Computed values

Al<sub>5</sub>BN<sub>6</sub> (P31m, #157), +3% strain along [0001], no Poisson relaxation; GLLB-SC; calculated energy gap 6.69 eV